An In atom (neighbours O at 2.12, 2.12, 2.14, 2.14 and 2.16 Å; nearest metal Zn at 3.07 Å; 2.2 Å from the defect) at an O vacancy (charge +2; the missing O was bonded to 2 In and 1 Ga; nearest metals In at 2.2 Å, Ga at 2.3 Å, In at 2.6 Å, In at 3.0 Å and Ga at 3.4 Å) in amorphous 3:2:1 indium-gallium-zinc oxide was studied in LAK on r²SCAN geometries (remark: such values missed their lab check, which had only other elements; a learned potential made the glass), where its quadrupole coupling constant C_Q of ¹¹⁵In equals 256 MHz and its quadrupolar asymmetry parameter ηQ equals 0.56.
An In atom (bonded to 6 O; 3.60 Å from the defect) at an O vacancy holding one H (charge -1; as H on metal; the missing O was bonded to 4 In; nearest metals Ga at 1.6 Å, In at 2.2 Å, In at 2.3 Å, In at 2.6 Å and In at 3.7 Å) in a-In-Ga-O (cation ratio In:Ga = 3:1) was studied in HSE06 on r²SCAN geometries (remark: such values missed their lab check, which had only other elements; a learned potential made the glass; it may ionize in a larger cell; metals trap two of the electrons, and in HSE06 such forms are almost never as stable as charge +1), where its quadrupole coupling constant C_Q of ¹¹⁵In equals 217 MHz.